Calculated properties

| Formula | Case | Functional | Remark | Result |
|---|---|---|---|---|
| Si dangling bond (backed by three Si) with added O near the nitrided SiO2/Si(001) interface | distance from interface 1 into the Si: 1.4 Å | r2SCAN meta-GGA | one site in one model; the site was built around H, so may be tight; a lower structure may be missing; the passivant also bonds to other atoms; not checked against measurements | E(products) − E(reactants) for passivation by atom exchange with molecular O2, with ε_F at silicon midgap -3.18 eV; H2O-based passivation reaction energy with H2 by-product (negative if exothermic), Fermi energy at mid-gap of silicon -0.70 eV |
| an N vacancy with added O near the interface of Al2O3 on GaN(0001) | 4.1 Å into the GaN from interface 1, the Ga face, (0001), of GaN against Al2O3 | HSE06 hybrid DFT | one site in one model; not checked against measurements | energy of reaction for passivation, with the atomic chemical potential fixed by O2 molecules and E_F at the centre of the GaN band gap (negative if energy is released) -5.18 eV; passivation reaction energy (negative if exothermic) from H2O, releasing H2 (Fermi level at mid-gap of GaN) -2.56 eV |